Computed values

ZrMo2O5 [P1, triclinic]; r2SCAN; calculated density: 6.34 g cm⁻³; E_compound − E_competing phases: 101 meV atom⁻¹; crystal binding energy relative to isolated atoms: 6.38 eV atom⁻¹; density of states at the Fermi energy: 0.12 per eV per atom
Hf2Mo2N [P4/mmm, tetragonal]; r2SCAN; calculated density: 12.31 g cm⁻³; E_compound − E_competing phases: 44 meV atom⁻¹; crystal binding energy relative to isolated atoms: 6.58 eV atom⁻¹; density of states at the Fermi energy: 0.42 per eV per atom
Nb3Ge5 [P-4n2, tetragonal]; r2SCAN; calculated density: 7.53 g cm⁻³; E_compound − E_competing phases: 143 meV atom⁻¹; crystal binding energy relative to isolated atoms: 5.05 eV atom⁻¹; density of states at the Fermi energy: 0.39 per eV per atom
CrVTe4 [P2/m, monoclinic]; r2SCAN+rVV10; calculated density: 6.48 g cm⁻³; E_compound − E_competing phases: 16 meV atom⁻¹; crystal binding energy relative to isolated atoms: 3.56 eV atom⁻¹; density of states at the Fermi energy: 0.12 per eV per atom
Nb8Tc2O25 [I-4, tetragonal]; r2SCAN; calculated density: 4.64 g cm⁻³; E_compound − E_competing phases: 15 meV atom⁻¹; crystal binding energy relative to isolated atoms: 6.46 eV atom⁻¹; density of states at the Fermi energy: 0.16 per eV per atom
Zn3PtO5 [P-1, triclinic]; r2SCAN; calculated density: 6.91 g cm⁻³; E_compound − E_competing phases: 150 meV atom⁻¹; crystal binding energy relative to isolated atoms: 3.87 eV atom⁻¹
TlCuFe2Se2S2 [P2, monoclinic]; r2SCAN; calculated density: 4.94 g cm⁻³; E_compound − E_competing phases: 33 meV atom⁻¹; crystal binding energy relative to isolated atoms: 3.77 eV atom⁻¹
VO(PO4) (vanadium oxyphosphate) [P4/n, tetragonal]; r2SCAN+rVV10; calculated density: 3.41 g cm⁻³; E_compound − E_competing phases: 21 meV atom⁻¹; crystal binding energy relative to isolated atoms: 5.70 eV atom⁻¹